Simulation summary

Within r2SCAN, the cesium potassium plutonium fluoride CsKPuF6 (space group P-31c, No. 163) is found to have a net magnetization of 0.44 μB/atom.
Within r2SCAN, YTiNi intermetallic (space group P4/nmm, No. 129) is found to have a net magnetization of 0.00 μB/atom.
MoPd7 intermetallic (space group I4/mmm, No. 139) was studied in r2SCAN, where its net magnetization equals 0.00 μB/atom.
the lanthanum gallium americium oxide LaGa4Am3O12 (space group Pm, No. 6) was studied in r2SCAN, where its net magnetization equals 0.90 μB/atom.
the barium manganese selenide Ba2MnSe3 (space group Pnma, No. 62) was studied in r2SCAN+rVV10, where its net magnetization equals 0.00 μB/atom.
Cs3Nb2OCl10 (space group I4/mmm) was studied in r2SCAN+rVV10, where its net magnetization equals 0.06 μB/atom.
V6Mo5Cr intermetallic (space group Cmmm, No. 65) was studied in r2SCAN, where its net magnetization equals 0.00 μB/atom.
Ti5Ta intermetallic (space group Cm, No. 8) was studied in r2SCAN, where its net magnetization equals 0.00 μB/atom.
the barium lanthanum osmium oxide Ba2LaOsO6 (space group C2/m, No. 12) was studied in r2SCAN, where its net magnetization equals 0.00 μB/atom.
La4PdSn intermetallic (space group P2_1/m, No. 11) was studied in r2SCAN, where its net magnetization equals 0.00 μB/atom.
Within r2SCAN, Gd3IO8 (space group Cmcm, No. 63) is found to have a net magnetization of 0.00 μB/atom.
Within r2SCAN, Y5Ni2Sn intermetallic (space group I4/mcm, No. 140) is found to have a net magnetization of 0.04 μB/atom.